NbCo2Mo [P4mm], on the lattice of NbW2Mo | PBEsol | average nearest-neighbor distance: 2.584 Å | first-shell ⟨d⟩ at the Co site: 2.849 Å